Calculated properties

According to PBEsol, the Ti-Nb-Al compound TiNbAl (P6_3/mmc, No. 194) has a compression modulus of 148 GPa.

At the optB86b-vdW level, the (100) face of Ti2RhSi2 (titanium rhodium silicide) (P4/mbm, No. 127) (9.1 Å thick) (remark: doubtful: it includes the strain energy of another functional's geometry) shows a γ_surf of 2.48 J/m^2.

According to PBEsol, the (100) face of ordered Mg0.25Zn0.75O (I4/mmm, No. 139) (4.3 Å thick) has an ionization potential of 4.95 eV.

At the PBEsol level, the (110) face of Ca4Ga2N (calcium gallium nitride) (I4_1/amd, No. 141) (8.4 Å thick) shows a mean distance to the closest neighbouring atom of 2.394 angstrom, a slab thickness between the outermost nuclei of 7.495 angstrom and a shortest interatomic distance of 2.164 angstrom.

According to vdW-DF2, the (100) surface of LaCuNiGe2 (P4/nmm) (4.2 Å film) has a work function φ of 3.30 eV.

According to HSE06+D3, a 2D slab of HfZr2S6 (hafnium zirconium sulfide) (P-31m, No. 162) (3-layer stack) has a computed bandgap energy of 1.94 eV.

At the SCAN+rVV10 level, a neutral zirconium-on-palladium antisite defect in ZrTi2PdO (zirconium titanium palladium oxide) (I4/mcm, No. 140) (supercell of 30 atoms) shows a D(E) averaged from about 0.4 eV below to about 0.4 eV above EF of 0.809 states/eV per atom.

According to HSE06, lanthanum replacing barium in Ba2Nb5O9 (barium niobium oxide) (P4/mmm, No. 123) (1 of 4 replaced) has a substitution energy E_sub of 0.40 eV.

At the r2SCAN+rVV10 level, platinum replacing chromium in Cr-Ir compound CrIr3 (Pm-3m, No. 221) (25% Pt-doped) shows a D(E) averaged from about 0.4 eV below to about 0.4 eV above EF of 0.793 states/eV per atom, a near-EF spin polarization of 16.81 %, a cell spin magnetic moment of 3.686 μ_B and a max. atomic spin moment ms of 2.450 μ_B.

At the r2SCAN level, cadmium replacing lithium in LiBa2AgP2 (lithium barium silver phosphide) (P-6m2, No. 187) (1 of 4 replaced) shows a lattice parameter a of 4.489 angstrom, a c of 9.003 angstrom, an average bond length at the dopant site (3 nearest neighbors) of 2.631 angstrom and a relative change in volume per atom of 1.067 %.

According to HSE06, SrCu2Si2 (strontium copper silicide) (I4/mmm, No. 139) has a D(E) averaged from about 0.2 eV below to about 0.2 eV above EF of 0.264 states/eV per atom.

At the PBEsol level, the (100) face of Ca-Pd compound Ca2Pd3 (P4/mbm, No. 127) (10.5 Å thick) shows a D(E) averaged from about 0.2 eV below to about 0.2 eV above EF of 0.370 states/eV per atom.